Simulation summary

With r²SCAN+rVV10, we obtain for a parallel bilayer of CdI2-type ZnBr2 on GaSe with its upper layer shifted 5/12 of the cell's long diagonal from AbbA AbC stacking (sites lettered from the bottom, anions in capitals, strained to a common lattice, AbbA BcA is at 1/3) (remark: not checked against measurements) an energy relative to AbbA BcA stacking of 6.73 meV per unit cell, an interlayer spacing between the facing atomic planes of 3.375 Å and an electrostatic potential step (vacuum above minus below) of 66.7 mV.